Simulation summary

Crystal, Case, Functional, Remark, Co 2p3/2 core-level binding energy relative to EF (calibrated against one experimental peak) [eV]
bare Co(0001), "surface Co atom (bonded to 9 Co, and to Cl of the adsorbate; 0.1 Å above the adsorbate-free surface's top heavy atom; one of 4 alike) beside intact adsorbed HfCl4, coverage 1.19 per nm²", RPBE ΔSCF on r²SCAN+rVV10 geometries, "its lab check passed, but had no case like this; its calibration, in a metal, may not carry over; about the mean of a spin-split line", 778.08